Simulation summary

AgCuZnGeTe4 (I-4) (-1.5% biaxial strain in the (001) plane) was studied in DFT (PBEsol) (remark: without LO-TO splitting), where its highest Γ-point phonon frequency equals 220 cm^-1.
Within HSE06 hybrid DFT, MgCu2PbTe4 (I-42m) (remark: doubtful) is found to have a theoretical lowest direct band-gap energy E_dir of 0.209 eV.
Within WC, NiAl₇ (Fm3̄m, no. 225) (at the lattice parameters of TiAl₇) is found to have a total magnetic moment per atom of 0.0 μ_B/atom.
Within HSE06 hybrid DFT, BaAu₂SiTe₃Se (P1, no. 1) (uniaxially strained by -0.8% along [100]) is found to have a theoretical lowest direct band-gap energy E_dir of 1.367 eV, an E_strained − E_unstrained of 0.178 meV/atom and a uniaxial stress (tension positive) of -0.210 GPa.
Na₃In₂GaO₆ (P3̄1m, no. 162) was studied in DFT (PBEsol), where its volume per atom equals 12 A^3/atom.
Within HSE06 hybrid DFT, TaPd (P4/nmm) (-1.5% biaxial strain in the (001) plane) is found to have a mean density of states in a window of roughly ±0.2 eV centred on E_F of 0.355 states/eV per atom, an E_strained − E_unstrained of 7.337 meV/atom and a mean biaxial stress (tension positive) of -4.825 GPa.
FeIr₂Al₃ (P4/mmm, no. 123) was studied in BEEF-vdW, where its mean density of states in a window of roughly ±0.2 eV centred on E_F equals 0.495 states/eV per atom and its largest atomic spin magnetic moment equals 0.009 μB.
Within PET-OMat-S (machine-learned potential), ordered Sn₀.₂Ge₀.₈ (Imma, no. 74) (+1.2% biaxial strain parallel to (100)) is found to have a lowest Γ-point phonon frequency excluding acoustic modes (imaginary reported as negative) of 45.69 cm^-1.
Within TASK, Sr₂HgO₂Cl₂ (C2/m, no. 12) (+0.5% biaxial strain parallel to (001)) is found to have a theoretical lowest direct band-gap energy E_dir of 5.278 eV.
Ga₄AlP₄Sb (Imm2, no. 44) was studied in r2SCAN meta-GGA, where its unit-cell parameter a equals 3.950 Å, its lattice constant b equals 19.80 Å, its cell parameter along the c axis equals 5.583 Å, its density equals 4.194 g cm⁻³, its avg. NN distance r_NN equals 2.389 Å and its mean P–neighbor distance (4 nearest neighbors) equals 2.382 Å.
RbMgP3O6 (R3) was studied in DFT (PBEsol), where its lowest Γ-point phonon frequency excluding acoustic modes (imaginary reported as negative) equals 72.92 cm^-1, its ε_∞ (isotropic average) equals 3.007, its n_∞ (orientational average) equals 1.734 and its birefringence n_∥ − n_⊥ relative to the optic axis equals 0.086.
Within r2SCAN meta-GGA, Sr₂YAuO₆ (Fm3̄m, no. 225) is found to have a theoretical lowest direct band-gap energy E_dir of 2.376 eV.
La₂Zr₂O₅Te₂ (I4/mmm, no. 139) (at 6 GPa) was studied in DFT (PBEsol), where its volume per atom equals 19 A^3/atom.
Cs2Li2PtO4 (C2/m) was studied in r2SCAN+D3(BJ)-ATM (remark: doubtful), where its ε_∞ (isotropic average) equals 4.817 and its n_∞ (orientational average) equals 2.195.
Within mBEEF, Cs₂RbAsF₆ (Fm3̄m, no. 225) (uniaxially strained by +1.6% along [110]) is found to have a volume per atom of 22 A^3/atom.
Within HSE06 hybrid DFT, NaLiZnSeS (Cm, no. 8) is found to have a v_L (polycrystal) of 4.416 km/s, a v_t (polycrystal) of 2.522 km/s and a Debye temperature Θ_D from the average sound velocity of 308.6 K.
Within DFT (PBEsol), BaTeI (Immm, no. 71) (remark: without LO-TO splitting) is found to have a highest Γ-point phonon frequency of 175 cm^-1.
Within SOGGA11, HgPb₂I₂Cl₂ (Cm, no. 8) (remark: doubtful: it includes the strain energy of another functional's geometry) is found to have a heat of formation of -0.6 eV/atom.
rocksalt BaTe was studied in r2SCAN meta-GGA (remark: without LO-TO splitting), where its highest Γ-point phonon frequency equals 94 cm^-1.
CuBSSe (Cc) was studied in HSE06 hybrid DFT (remark: without LO-TO splitting), where its highest Γ-point phonon frequency equals 664 cm^-1.
KScHf2O6 (Imm2) was studied in HSE06 hybrid DFT, where its volume per atom equals 13 A^3/atom.
Within HSE06 hybrid DFT, MgSiPBi (I2₁2₁2₁, no. 24) (remark: without LO-TO splitting) is found to have a highest Γ-point phonon frequency of 434 cm^-1.
ordered Mg₁.₅Zn₀.₅Ag (Cmmm, no. 65) was studied in DFT (PBEsol), where its intrinsic resistivity at 300 K equals 6 μΩ·cm.
Within MACE-MPA-0 (machine-learned potential), Hf2TiMnAl3 (P6mm) is found to have a lowest Γ-point phonon frequency excluding acoustic modes (imaginary reported as negative) of 97.09 cm^-1.